DFT results

crystal	space group	case	theory	result
Al₄O₇V	Cmcm	v_Al× defect (site 2 of 2), 48-atom cell	DFT-r2SCAN	mean outward relaxation of the nearest neighbours around the defect 0.335 Å; largest displacement of a host atom 0.487 Å
Co₂NiPt	P4/mmm	V_Pt× defect, 32-atom cell	PBEsol+DMFT	largest long-lived d-shell local moment in the paramagnetic state 1.391 Bohr magnetons; largest instantaneous d-shell magnetic moment 1.821 Bohr magnetons
ordered In₀.₄Al₀.₆N	C2	Mg_Al defect (site 1 of 2), 1 in 9	DFT-r2SCAN	net spin magnetization integrated over the cell 1 Bohr magnetons; largest local spin magnetic moment μ_spin 0.169 Bohr magnetons
ordered In₀.₂₅Al₀.₇₅Sb(010) surface	Cm	11.1 Å film	DFT-HSE06	mean nearest-neighbour (NN) spacing 2.676 Å; geometric slab thickness excluding atomic radii 9.629 Å; minimum interatomic distance 2.629 Å